Calculated properties

zincite (zinc monoxide), H–vacancy complex (H_i–V_Zn), charge 0, spin 1/2, about C1 symmetry, nucleus: Zn with 4 O at 1.93 to 2.01 Å, 2.01 Å from the atom with the most spin by r2SCAN on HSE06 geometries (remark: the isotropic part lacks core polarization) → isotropic part of the zinc-67 hyperfine coupling -17.6 MHz, b(⁶⁷Zn) (hyperfine convention A∥ = a + 2b) 2.63 MHz